According to r²SCAN, F at a Σ3(110) twist GB in bcc Mo (Mo substitutional site, 0.6 Å off the boundary plane, 1 solute/0.84 nm²) (remark: this method missed its lab check) has a ΔE_seg (bulk Mo substitutional reference, negative = exothermic segregation) of -0.73 eV.